| Formula | Space group | Functional | Calculated minimum vertical band gap [eV] | lab value |
|---|---|---|---|---|
| corundum-type indium oxide | R-3c, No. 167 | PBE0@PBE | 3.435 | In2O3 (Ia-3): band gap 2.7 eV |